Simulation summary

When Pb4SSe2Te [P2/m, #10] (-1.6% (001) biaxial strain) is calculated with optB88-vdW, the calculated E_gap is 0.23 eV.
When γ-NOTa (+1.2% (100) biaxial strain) is calculated with DFT-r2SCAN, the total energy per atom referenced to zero strain is 4.449 meV atom⁻¹ and the average in-plane stress (tensile positive) is 4.409 GPa.
We ran DFT-r2SCAN on CuInSc [P63/mmc, #194] and found that its mass density is 6.611 g/cm³, its mean distance to the closest neighbouring atom is 2.749 angstrom, its a is 4.500 angstrom, its lattice constant c is 6.397 angstrom and its average nearest-neighbor distance at the 14-coordinate Sc site is 3.072 angstrom.
We ran MN15-L on CoIrMgZr [F-43m, #216] and found that its electronic density of states near the Fermi level (within about 0.2 eV) is 0.320 states/eV per atom and its mean Fermi speed is 3.608 10⁵ m/s.